Simulation summary

rhombohedral Ag3Cu2 [R-3m] by GGA-PBEsol → electronic DOS in a window of about ±0.2 eV centered on the Fermi energy 0.277 states/eV per atom, arithmetic mean of the Voigt and Reuss shear moduli 36.47 GPa, Hill Young's modulus EH 100.2 GPa, elastic constant C11 189.3 GPa, elastic constant C12 107.8 GPa, elastic constant C13 96.35 GPa
monoclinic MgSb2F8 [C2/m], sheet, 1L nanosheet by PBEsol+D3(BJ) (remark: doubtful: it includes the strain energy of another functional's geometry) → E_f -2.51 eV/atom
monoclinic Nb6Co5Rh [C2/m] by r²SCAN → average distance d_avg from Rh to the 12 nearest atoms 2.737 Å, average distance d_avg from Co to the 12 nearest atoms 2.713 Å
orthorhombic Pd5Au2Ag [Pbam], neutral Au-site vacancy, 32-atom simulation cell, with respect to the elemental phases by PET-OMAD-S (machine-learned potential) → defect formation energy 1.78 eV
tetragonal Cs2ThI2Br4 [I4/mmm] by GGA-PBEsol → E_f -1.85 eV/atom
monoclinic FeNi3B2 [C2], neutral B-site vacancy (next to 2 B, 4 Fe and 4 Ni), 36-atom simulation cell, with respect to the elemental phases by GGA-PBEsol → defect formation energy 1.48 eV
rock salt BaO, Zr substituting for Ba, 1 in every 16 substituted by DD-r2SCANH (remark: doubtful) → net μ_spin per cell 0.250 Bohr magnetons, largest local magnetic moment (spin contribution) 0.005 Bohr magnetons
orthorhombic HfMoGe(100) [Pnma], thickness t = 13.9 Å by r2SCAN+SOC (remark: doubtful: it includes the strain energy of another functional's geometry) → surface formation energy 2.85 J m⁻²
monoclinic Ag2Ga2Se3Po [C2], neutral Po-site vacancy, supercell of 32 atoms by B1WC → calculated largest eigenvalue gap in the neighborhood of the Fermi level 1.427 eV, calculated HOMO-LUMO energy gap ΔEHL 1.427 eV
Sb2AsS2 [C2/m], Ru substituting for Sb (3-fold site), 1 in 12 by r2SCAN+rVV10 → net μ_spin per cell 0.958 Bohr magnetons, largest local magnetic moment (spin contribution) 0.501 Bohr magnetons
monoclinic La5YAs6(010) [C2/m], thickness t = 6.4 Å by GGA-PBEsol → surface formation energy 1.28 J m⁻²
monoclinic FePdNi4(110) [C2/m], thickness t = 12.8 Å by r²SCAN → electronic DOS in a window of about ±0.2 eV centered on the Fermi energy 0.787 states/eV per atom, DOS spin polarization near EF -64.66 %, largest local magnetic moment (spin contribution) 3.279 Bohr magnetons
KAgRuCl6 [P312], Se substituting for Cl, 16.7% Se by evGW0@r2SCAN (remark: doubtful) → calculated largest eigenvalue gap in the neighborhood of the Fermi level 1.327 eV, calculated HOMO-LUMO energy gap ΔEHL 1.327 eV
Au3In2Bi2 [C2/m], (001) surface, 5.7 Å film by r²SCAN → electronic DOS in a window of about ±0.2 eV centered on the Fermi energy 0.308 states/eV per atom
orthorhombic Na2PdS2 [Cmc2_1], Se substituting for S (5-fold site), 1 in every 20 substituted by HSE → substitution energy 0.11 eV
tetragonal FeCu4Pd4 [I4/mmm] by r²SCAN → net magnetization 0.47 μB per atom
IrPtGe [F-43m], Cu substituting for Pt, 1 in 8 by r²SCAN → electronic DOS in a window of about ±0.4 eV centered on the Fermi energy 0.318 states/eV per atom
monoclinic SnGeIn4Te8 [C2/m], sheet, number of layers: 2 by rVV10 → ionization potential 5.21 eV
orthorhombic NiZnGeO4 [Cmcm], F substituting for O (3-fold site), x_F = 4.17% by DD-RSH-CAM (remark: not the ground state; doubtful: the moment doesn't fit the electron count, so bands are partly filled on this k-mesh) → calculated largest eigenvalue gap in the neighborhood of the Fermi level 3.906 eV, calculated HOMO-LUMO energy gap ΔEHL 0.000 eV, net μ_spin per cell 11.75 Bohr magnetons, largest local magnetic moment (spin contribution) 1.860 Bohr magnetons
tetragonal Ba2Al [I4/mmm], Pb substituting for Al, 1 in every 9 substituted by optB88-vdW → electronic DOS in a window of about ±0.4 eV centered on the Fermi energy 0.876 states/eV per atom
monoclinic HfCl2 [Cm] by rVV10 (remark: doubtful) → average volume per atom 21.4 Å3/atom
orthorhombic Fe3Al2(100) [Fdd2], thickness t = 4.3 Å by HISS (remark: doubtful: it includes the strain energy of another functional's geometry) → surface formation energy 1.49 J m⁻²
PbGeO4 [Pnc2] by r²SCAN → arithmetic mean of the Voigt and Reuss shear moduli 32.96 GPa, Hill Young's modulus EH 92.49 GPa, ΔH_mix relative to PbO2 (Pbcn) and GeO2 (Pbcn) 78.19 meV/atom, VRH Poisson's ratio 0.403, longitudinal acoustic velocity (polycrystalline average) 4.939 km/s, S-wave velocity of the polycrystalline material 1.989 km/s
rhombohedral Sr4HgPb2(10-11) [R-3m], thickness t = 9.6 Å by DFT-LDA → work function φ 3.07 eV